First-principles data

## FePt5 (space group P-62m)
PBEsol results
frequency of the lowest Γ-point optical mode (negative values denote imaginary frequencies): 80.51 cm-1